DFT results

Ga1 La2 Mg1 N1 in P4/mmm, tetragonal by DFT-r2SCAN → mean atoms-in-molecules (AIM) charge on La 1.38 e, mean atoms-in-molecules (AIM) charge on Mg 1.43 e, mean atoms-in-molecules (AIM) charge on Ga -2.08 e, mean atoms-in-molecules (AIM) charge on N -2.10 e
B2 Ca1 O6 Pt1 in R-3, rhombohedral by DFT-r2SCAN → K/μ 2.31, longitudinal sound velocity v_L 6.31 km/s, speed of sound (transverse waves) 3.30 km/s, average speed of sound 3.70 km/s, Debye temperature θ_D 500 K, minimal lattice thermal conductivity (k_min) 1.5 W/mK
sodium aluminum double tungstate (NaAlW2O8) in C2/c, monoclinic by DFT-r2SCAN → elastic stiffness C11 154 GPa, elastic stiffness C12 43.0 GPa, elastic stiffness C13 27.3 GPa, elastic stiffness C22 63.7 GPa, elastic stiffness C23 32.6 GPa, elastic stiffness C33 43.8 GPa
BaAlGe in P-6m2 by DFT-r2SCAN → Ba-site V_zz -0.34 ×10²¹ V/m², η of the EFG at Ba 0.00, magnitude of C_Q(Ba) 1.92 MHz, highest Ba NQR frequency 0.959 MHz, Al-site V_zz -0.10 ×10²¹ V/m², η of the EFG at Al 0.00
Co2 La8 Ni1 in Cm, monoclinic by DFT-r2SCAN → density of electronic states at ε_F 1.00 per eV per atom
Al2 Cu1 Gd3 Mg3 in P-62m, hexagonal by DFT-r2SCAN → magnetic moment 0.0 Bohr magnetons per atom
Sc2IrGe3 in Cm by DFT-r2SCAN → ⟨ε_2^inter⟩ (800–2500 nm) 41
RbTcO3 in P-1 by DFT-r2SCAN → mean atoms-in-molecules (AIM) charge on Rb 0.90 e, mean atoms-in-molecules (AIM) charge on Tc 2.09 e, mean atoms-in-molecules (AIM) charge on O -1.00 e
Ag1 Br4 I2 in P1, triclinic by r2SCAN+rVV10 → Fermi-level DOS including spin-orbit effects 0.31 per eV per atom
U3Sb4 in I-43d by r2SCAN+rVV10 → E_f -0.6 eV/atom; vs experimental value: formation enthalpy = -451.9 kJ/mol (298.15 K, direct reaction calorimetry)
B2 Ga1 Ir5 Mg2 in P4/mbm, tetragonal by DFT-r2SCAN → ρλ along the worst axis 22.2 ×10⁻¹⁶ Ω m²
Hf2 Mg1 Sc4 in R-3m, rhombohedral by DFT-r2SCAN → cell volume per atom 24 A^3/atom
shandite-type Ni3Tl2S2 by DFT-r2SCAN → total spin moment M_spin with spin–orbit coupling (SOC) 0.39 μB per formula unit
Cr1 Ni1 P2 in Pmc21, orthorhombic by DFT-r2SCAN → magnetic moment 0.0 Bohr magnetons per atom
ordered Rb0.5Li0.5Br in Cmcm, orthorhombic by DFT-HSE06 → calculated VBM–CBM gap 5.6 eV
C8H14CoO12 in P-1, triclinic by r2SCAN+U+rVV10 → ΔE_hull 120 meV/atom, D_calc 2.01 g/cm³
Br2 Te2 U1 in C2/m, monoclinic by r2SCAN+rVV10 → shortest Te–Te distance 2.71 Å, closest U–Br contact distance 2.86 Å
Ca1 Cu2 Y1 in P4/mmm, tetragonal by DFT-r2SCAN → Ca 3d partial density of states at the Fermi level per eV per Ca atom 0.63, Y 4d partial density of states at the Fermi level per eV per Y atom 1.00, Cu 3d partial density of states at the Fermi level per eV per Cu atom 0.098
Cu2 O24 P6 Sb1 Ti3 in R3, rhombohedral by r2SCAN+U → Sb-site V_zz 0.32 ×10²¹ V/m², η of the EFG at Sb 0.00, magnitude of C_Q(Sb) 4.20 MHz, highest Sb NQR frequency 1.26 MHz
ZrNbAs in I4/mmm by DFT-r2SCAN → Zr-site V_zz -8.28 ×10²¹ V/m², η of the EFG at Zr 0.00, magnitude of C_Q(Zr) 35.2 MHz, highest Zr NQR frequency 10.6 MHz, Nb-site V_zz -8.41 ×10²¹ V/m², η of the EFG at Nb 0.01
Mn2Pd5Pt2 in P-1 by DFT-r2SCAN → elastic stiffness C44 70.2 GPa, elastic stiffness C55 68.9 GPa, elastic stiffness C66 55.5 GPa, elastic stiffness C14 -6.9 GPa, elastic stiffness C15 9.9 GPa, elastic stiffness C16 23.2 GPa
Mg6 N1 Si2 in Fm-3m, cubic by DFT-r2SCAN → Re(ε) at 633 nm 22, imaginary part of the dielectric function at 633 nm 32
La5 Ru1 Sn2 in Pbam, orthorhombic by DFT-r2SCAN → elastic stiffness C11 59.4 GPa, elastic stiffness C12 33.2 GPa, elastic stiffness C13 37.1 GPa, elastic stiffness C22 87.7 GPa, elastic stiffness C23 37.8 GPa, elastic stiffness C33 88.1 GPa
Ga1 Rh1 Zn1 in C2/m, monoclinic by DFT-r2SCAN → imaginary part of the interband dielectric function at 0.5 eV 54, imaginary part of the interband dielectric function at 0.75 eV 49, imaginary part of the interband dielectric function at 1 eV 27, imaginary part of the interband dielectric function at 1.25 eV 24, imaginary part of the interband dielectric function at 1.5 eV 17, imaginary part of the interband dielectric function at 2 eV 15